First-principles data

crystal; symmetry; case; theory; remark; result
amorphous In-Ga-Zn-O (In:Ga:Zn = 2:2:1); -; "Ga atom (bonded to 5 O; 2.47 Å from the defect) at interstitial H (charge +1; as a hydroxyl; nearest metals Ga at 2.4 Å, In at 2.5 Å, Ga at 2.5 Å, Zn at 2.6 Å and Ga at 2.9 Å)"; DFT (r2SCAN); "not checked against measurements; a learned potential made the glass; without the cell's charged background, about 0.2 eV higher per unit of positive charge; with the core hole its sign may differ"; "initial-state ΔBE(Ga 1s) vs. the Ga mean in the defect-free film 0.17 eV; Ga 1s BE shift (initial state only, same atom, defective minus pristine) 0.32 eV"
H-passivated Si(100)-2×1 with each dimer atom bonded to one H; -; dicarbonyl(methylcyclopentadienyl)(nitrosyl)molybdenum adsorbed, surface cell area 1.18 nm²; transition-state theory on ωB97M-V//r²SCAN+rVV10; not checked against measurements; "decadic logarithm of the molecular desorption rate constant in s⁻¹ at 150 °C 10.5; decadic logarithm of the molecular desorption rate constant in s⁻¹ at 250 °C 11.9; decadic logarithm of the molecular desorption rate constant in s⁻¹ at 350 °C 12.8"
gas-phase dissociative ionization e⁻ + SiH2(NMe3) → SiH2 + NMe3⁺ + 2 e⁻; -; -; CCSD(T)//ωB97X-D3(BJ); not checked against measurements; 0 K thermochemical limit for the reaction 9.24 eV
periodic bulk crystal of In2O3; Ia-3; etch reaction 1/2 In2O3(s) + 3 HCl(g) + 2 NMe3(g) → InCl3(NMe3)2(g) + 1.5 H2O(g); RPBE//r²SCAN+rVV10; only r2SCAN+rVV10 has a lab check's verdict; energy of the overall reaction per atom removed -2.54 eV
the gas-phase reaction CoCl2(SMe2) → CoCl2 + Me2S; -; -; PBE0-D3(BJ); -; "reactant Co-S distance to the leaving group 2.370 Å; total Wiberg-Mayer bond index to the leaving ligand 0.36; relaxed force constant of the dissociating bond 81 N/m; net Bader charge on the leaving group in the reactant 0.18 e; vertical electronic dissociation energy (unrelaxed fragments) 124 kJ mol⁻¹"
amorphous In-Ga-Zn-O (In:Ga:Zn = 1:1:4); -; "Zn atom (neighbours O at 1.86, 1.96 and 2.13 Å; H at 1.67 Å; nearest metal Ga at 2.68 Å; 1.67 Å from the defect) at interstitial H (charge 0; as H on metal; nearest metals Zn at 1.7 Å, Zn at 1.7 Å, Zn at 3.3 Å, Ga at 3.4 Å and In at 3.5 Å)"; HSE06 on r²SCAN geometries; "a learned potential made the glass; the structure isn't a minimum in HSE06; this form is never the stable one in HSE06"; "atomic s spin population ρs in the PAW sphere -0.002 electrons; atomic p spin population (PAW sphere) 0.031 electrons; d-orbital spin population in the atom's PAW sphere 0.043 electrons"
bare α-MoO3(010); -; ligand transfer O* + SO2Cl2 → O-SO2Cl* + Cl*, which hands Cl to a top Mo atom (originally bonded to 6 O), 1.29 nm² cell; r²SCAN+rVV10; the slab may be too thin; "ZPE(TS) − ZPE(adsorbed state) -0.03 eV; change in zero-point energy from the separated reactants to the transition state -0.01 eV; zero-point energy correction to the pre-reaction adsorption energy 0.02 eV; difference in zero-point vibrational energy between the product and the separated reactants 0.04 eV"
gas-phase reaction Ti(NEtMe)4 + H2 → TiH(NEtMe)3 + HNEtMe; -; -; transition-state theory on ωB97M-V//PBE0-D3(BJ); not checked against measurements; "log10 k_eff (s⁻¹) per molecule at 100 Pa co-reactant pressure and 200 °C -10.5; log10 k_eff (s⁻¹) per molecule at 100 Pa co-reactant pressure and 300 °C -8.1; log10 k_eff (s⁻¹) per molecule at 100 Pa co-reactant pressure and 400 °C -6.5"
OH-covered a-InGaZnO4 with 6.9 OH nm⁻²; -; "reaction O-InCl2* + H2O → O-InCl(OH)* + HCl (co-reactant's ligand exchange; following O-H* + InCl3 → O-InCl2* + HCl; the grafted In is bonded to three O of the surface), 1.16 nm² supercell"; HSE06-D3(BJ)//r²SCAN+rVV10; "not checked against measurements; one patch of a glass that a learned potential made"; "E_ads of the unreacted molecule (negative = bound) -1.03 eV; reaction energy from separated reactants to separated products 0.68 eV"
amorphous SiO2 bearing 4.1 silicon-bound CH3 groups per square nanometer; -; "C atom (in a molecule with no bond to the surface; bonded to O and Co; one of 6 alike) of intact adsorbed dicobalt hexacarbonyl tert-butylacetylene, 0.69 nm⁻² coverage"; PBEsol ΔSCF on r²SCAN+rVV10 geometries; "not checked against measurements; one small patch, and a learned potential made the glass; less sure, as electrons probably drifted into a level that the hole pulls down"; core-level C 1s binding-energy shift (relative to C bonded to O and Co in gaseous CCTBA) -0.89 eV
substitutional nitrogen impurity (N_O) in amorphous In-Ga-Zn-O of composition In:Ga:Zn = 10:1:1; -; O site originally coordinated by Zn (1.97 Å), two In (2.13 and 2.21 Å) and Ga (2.15 Å); HISS; "a learned potential made the glass; not checked against measurements, and a related check on crystals missed; a single hole may be bound too weakly; one site in one model"; "trap depth Ec − Et (0/+1) 1.04 eV; trap depth Ec − Et (-1/0) 0.34 eV; trap level Et − Ev (0/+1) 1.96 eV; trap level Et − Ev (-1/0) 2.66 eV"
the gas-phase dissociative ionization e⁻ + PO(OH) → PO⁺ + OH + 2 e⁻; -; -; CCSD(T)//ωB97X-D3(BJ); not checked against measurements; 0 K thermochemical limit for the reaction 13.07 eV
PH3/m-HfO2(001) (clean surface); -; non-dissociative adsorption, θ = 0.95 nm⁻²; r²SCAN+rVV10; the surface is metastable, as it has a lower form; "Bader charge on the adsorbate (net, positive for electron loss) 0.08 e; adsorption-induced change in vacuum level, ΔE_vac -0.69 eV"
reaction Ti(CH3)(Cp)* → Ti(Cp)* + CH3* on Si-terminated TiSi(210) (axes b < c < a); -; -; RPBE//rev-vdW-DF2; this method puts whole depositions too far uphill; energy of reaction with all species adsorbed separately 0.64 eV
amorphous SiO2 on amorphous InGaZnO4 (model 2); -; "O atom (bonded to 1 Zn at 1.89 Å, 1 Mg at 1.98 Å and 1 In at 2.05 Å; bonded to the added Mg; 2.1 Å into the amorphous InGaZnO4 from the interface) at Mg on Ga's site with added H (charge 0; 4.3 Å into the amorphous InGaZnO4 from the interface) in a stack"; HSE06 ΔSCF; "atoms' shifts narrowly missed their lab check; one small model of the interface"; XPS binding-energy shift of O 1s from the same atom's defect-free value -0.87 eV
amorphous InGaO_x (In/Ga = 1/5); -; "O atom (bonded to 3 Ga; 2.95 Å from the defect) at interstitial H (charge -1; as H on metal; nearest metals Ga at 1.7 Å, In at 2.0 Å, Ga at 3.1 Å, Ga at 3.2 Å and Ga at 3.2 Å)"; HSE06 on r²SCAN geometries; "such values missed their lab check; a learned potential made the glass; usually not the lowest form at this charge; includes a lasting rearrangement of the glass"; ¹⁷O quadrupolar coupling constant C_Q 5.08 MHz
cubic CoSi; P2_13; V_Co–O complex, O neighbouring 2 Si and 1 Co, vacancy creation included, O from H2O precursor giving off H2, Co removed to its elemental phase; RPBE on rescaled r²SCAN geometries; not checked against measurements; "solution energy without ZPE correction 3.61 eV; ΔE_sol (with r2SCAN ZPE correction) 3.41 eV"
the gas-phase reaction Ir(thd)(C2H4)2 → Ir(C2H4)2 + thd; -; thd: 2,2,6,6-tetramethyl-3,5-heptanedionato; a collision-limit estimate on ωB97M-V//PBE0-D3(BJ); not checked against measurements; "upper bound on log10(k∞/s⁻¹) at 200 °C -18.6; upper bound on log10(k∞/s⁻¹) at 300 °C -11.4; upper bound on log10(k∞/s⁻¹) at 400 °C -6.4"
perovskite CaTiO3 with 2 Zr for Ti in 8 formula units; -; one quasi-random cell, stress-free, space group P1, pseudocubic axes a ≤ b ≤ c; DFT (PBEsol); "not checked against measurements; functionals give different space groups; includes local shifts around the defects"; "average polar displacement of Ti along a 0.016 Å; average polar displacement of Ti along b 0.000 Å; mean polar off-centring of titanium along the c axis 0.010 Å"
bilayer WS2 on monolayer MoS2 with the stacking sequence AbA/CaC/AbA; -; sites labeled bottom to top, uppercase for anions and lowercase for cations, strained to the same lattice parameter; HSE06 on r²SCAN+rVV10 geometries; not checked against measurements; "valence band maximum at the Γ point with respect to the top-surface vacuum level -5.661 eV; VBM weight on layer 1 from the bottom 13 %; VBM weight on layer 2 from the bottom 58 %; VBM weight on layer 3 from the bottom 28 %; K-point conduction-band minimum (CBM) measured from the upper-surface vacuum level -4.202 eV; CBM weight on layer 1 from the bottom 100 %"
gas-phase reaction MoO(NMe2)4 → MoO(NMe2)3 + NMe2; -; -; a collision-limit estimate on r²SCAN-D4//PBE0-D3(BJ); not checked against measurements; "upper bound on log10(k∞/s⁻¹) at 200 °C 3.6; upper bound on log10(k∞/s⁻¹) at 300 °C 6.5; upper bound on log10(k∞/s⁻¹) at 400 °C 8.5"
gas-phase dissociation MoO2Cl(NEtMe)⁻ → MoO2Cl + NEtMe⁻; -; -; ωB97M-V//ωB97X-D3(BJ); not checked against measurements; dissociation energy at 0 K 4.76 eV
antiparallel bilayer of CdBr2 on InSe midway between AbbA BaC and AbbA CbA stacking; -; sites labeled bottom to top, uppercase for anions and lowercase for cations, strained to the same lattice parameter; rev-vdW-DF2; not checked against measurements; potential step ΔV (upper minus lower vacuum) 54.5 mV
clean Cu(111) surface; -; reaction RuCpEt(CO)2 → Ru(C5H5)(CO)2* + Et* (RuCpEt(CO)2 = dicarbonyl(cyclopentadienyl)(ethyl)ruthenium), surface cell area 0.88 nm²; rev-vdW-DF2//r²SCAN+rVV10; not checked against measurements; reaction energy from the separated reactants to the adsorbed products -1.07 eV